Calculated properties

formula; space group; case; method; result
MnK6Te4; P63mc; -; r2SCAN+rVV10; "largest site-resolved magnetic moment 4.40 Bohr magnetons; magnetization 0.00 T; E(lowest non-FM order) − E(FM) -2 meV per magnetic atom"
Sn2RuLa2; C2/m; -; r²SCAN; formation energy from the elements -0.67 eV/atom
VLaO4; Cmcm; -; r²SCAN; formation energy from the elements -3.25 eV/atom
Sr2CoO2Cl2; I4/mmm; -; r2SCAN+U+rVV10; "largest site-resolved magnetic moment 2.48 Bohr magnetons; magnetization 0.00 T; E(lowest non-FM order) − E(FM) -103 meV per magnetic atom"
RbPbCl3; Pnma; -; HSE; calculated E_g^dir 4.48 eV
NiRuF7; Imma; -; r2SCAN+U; "volumetric mass density 3.76 g/cm^3; decomposition energy ΔE_d (compound minus competing phases) 2 meV atom⁻¹"
Sb2Te2Se; R-3m; species: O2; r2SCAN+D4; "exothermicity of the O2 uptake reaction 4.31 eV per molecule; O2 mass uptake (step 1) 5.5 %"
Cs2WSe4; Fd-3m; -; r²SCAN; formation energy from the elements -0.88 eV/atom